DFT results

PET-OMat-S (machine-learned potential) gives Zn4N2Se (Cmcm) a formation energy of 0.07 eV per atom.